First-principles data

ωB97X-D3(BJ) gives the gas-phase oxidative addition NbCp(CO)3 + NH3 → NbH(NH2)Cp(CO)3 a Hirshfeld charge on the Nb in the first reactant of 0.40 e, a N-H distance (reacting bond in the second reactant) of 1.01 Å, a N-H Mayer bond order (reacting bond in the second reactant) of 1.00 and a Hirshfeld charge on the N in the second reactant of -0.33 e.